Simulation summary

hybrid DFT (HSE06) gives F substituting for C in Ni3C (space group R-3c) (1 in 8) (remark: doubtful: it includes the strain energy of another functional's geometry) a substitution energy of 0.7 eV. PET-OMat-S (machine-learned potential) gives germanium-site silver (AgGe) in cristobalite-type GeO2 (space group P41212, no. 92) (sublattice concentration 1/8) a substitution energy of 7.4 eV. DFT (PBEsol) predicts that niobium-site bismuth (BiNb) (next to 3 C) in Al2CNNb4 (space group P-3m1, no. 164) (sublattice concentration 1/16) has a substitution energy of 5.4 eV. DFT (PBEsol) predicts that Sn substituting for In in InGaBAs3 (space group Imm2) (1 in 5) has a substitution energy of 0.7 eV. TM predicts that Cu substituting for Au in PdAuO2 (space group P63/mmc) (1 in 8) (remark: doubtful: it includes the strain energy of another functional's geometry) has a substitution energy of -0.4 eV. AM05 gives calcium-site cadmium (CdCa) in AgAu2Ca2In3Y (space group Cm, no. 8) (sublattice concentration 1/6) (remark: doubtful: it includes the strain energy of another functional's geometry) a substitution energy of 1.4 eV. hybrid DFT (HSE06) predicts that silver-site lithium (LiAg) in Ag2Au4Pd5 (space group P-1, no. 2) (sublattice concentration 1/6) (remark: doubtful: it includes the strain energy of another functional's geometry) has a substitution energy of -1.0 eV. rVV10 predicts that Sb substituting for Ta in 2H-TaSe2 (space group P63/mmc) (1 in 8) has a substitution energy of 3.1 eV. OFR2 predicts that tin-site indium (InSn) (12-fold site) in SbSn3Y2 (space group I41/amd, no. 141) (sublattice concentration 1/12) (remark: doubtful: it includes the strain energy of another functional's geometry) has a substitution energy of 0.4 eV. DFT (r2SCAN) predicts that Ga substituting for Al in Ba2Pd6AlAs (space group R-3m) (1 in 4) has a substitution energy of 0.2 eV. hybrid DFT (HSE06) gives calcium-site lanthanum (LaCa) in Ba2CaMg3 (space group P4/mmm, no. 123) (sublattice concentration 1/4) a substitution energy of -0.2 eV. TM gives barium-site lanthanum (LaBa) (12-fold site) in AsBa4 (space group R-3m, no. 166) (sublattice concentration 1/28) (remark: doubtful: it includes the strain energy of another functional's geometry) a substitution energy of 1.2 eV. DFT (PBEsol) gives zinc-site gold (AuZn) in Ga2SSe3Zn (space group P1, no. 1) (sublattice concentration 1/5) a substitution energy of 2.2 eV. PET-OMat-S (machine-learned potential) predicts that mercury-site chromium (CrHg) in zinc-blende HgSe (sublattice concentration 1/16) has a substitution energy of 0.2 eV. DFT (PBEsol) predicts that yttrium-site calcium (CaY) in pyrochlore Mo2O7Y2 (sublattice concentration 1/8) has a substitution energy of 0.8 eV. DFT (PBEsol) gives Ga substituting for V in tetragonal zircon BiVO4 (space group I41/amd) (1 in 6) (remark: doubtful: two programs disagree under PBEsol) a substitution energy of 6.1 eV. hybrid DFT (HSE06) gives Fe substituting for Ca in CaTi2O4 (space group Cmcm) (1 in 6) (remark: doubtful: it includes the strain energy of another functional's geometry) a substitution energy of 0.2 eV. DFT (r2SCAN) gives molybdenum-site cobalt (CoMo) in CMo2 (space group P-31m, no. 162) (sublattice concentration 1/18) a substitution energy of 1.1 eV. MS-B86bl predicts that aluminum-site germanium (GeAl) (site 1 of 2) in Al2InP3 (space group R3, no. 146) (sublattice concentration 1/16) (remark: doubtful: it includes the strain energy of another functional's geometry) has a substitution energy of 2.2 eV. DFT (PBEsol) gives Br substituting for Se (next to 1 Cu and 2 Sc) in BaScCuSe3 (space group P21/m) (1 in 12) a substitution energy of 0.4 eV. DFT (PBEsol) predicts that Hg substituting for Ga in Sr2RuGa6 (space group P-3) (1 in 18) has a substitution energy of 0.3 eV. PET-MAD-S 1.6+D3(BJ) (machine-learned potential) predicts that Bi substituting for Te (site 2 of 3) in Mo4S2Se3Te3 (space group P1) (1 in 6) has a substitution energy of 0.9 eV. DFT (r2SCAN) gives Pt substituting for Pd (4-fold site) in Pd2Si (space group P31m) (1 in 18) a substitution energy of -0.2 eV. hybrid DFT (HSE06) gives strontium-site yttrium (YSr) in AlSn3Sr2Zn4 (space group P-4m2, no. 115) (sublattice concentration 1/8) a substitution energy of 0.3 eV. DFT (r2SCAN) predicts that titanium-site niobium (NbTi) in orthorhombic PdTi martensite (sublattice concentration 1/16) has a substitution energy of 0.6 eV. SOGGA11 predicts that boron-site carbon (CB) in BIr4Mg2Sc2 (space group I4/mmm, no. 139) (sublattice concentration 1/4) (remark: doubtful: it includes the strain energy of another functional's geometry) has a substitution energy of 1.2 eV. DFT (r2SCAN) gives yttrium-site zirconium (ZrY) in Co3GeY2 (space group R-3m, no. 166) (sublattice concentration 1/8) a substitution energy of -0.3 eV. HSE06+D3(BJ) predicts that Te substituting for S (site 7 of 8) in HfNbSn2S8 (space group P3m1) (1 in 24) (remark: doubtful: the cells may differ in a second way, such as a distortion that only some of them made, so their differences needn't come from the stated change) has a substitution energy of 1.2 eV. hybrid DFT (HSE06) predicts that magnesium-site nickel (NiMg) in hexagonal B2Mg (sublattice concentration 1/8) (remark: doubtful: it includes the strain energy of another functional's geometry) has a substitution energy of 0.7 eV. r²SCAN+SOC predicts that titanium-site hafnium (HfTi) in InSTi2 (space group R-3m, no. 166) (sublattice concentration 1/14) (remark: doubtful: it includes the strain energy of another functional's geometry) has a substitution energy of 0.2 eV. DFT (PBEsol) predicts that C substituting for N (site 1 of 3) in Al5BN3As3 (space group P3m1) (1 in 12) (remark: doubtful) has a substitution energy of 1.4 eV. r²SCAN+rVV10 predicts that Sn substituting for Al in Cr3Al (space group Pm-3n) (1 in 8) (remark: doubtful: it includes the strain energy of another functional's geometry) has a substitution energy of 1.4 eV.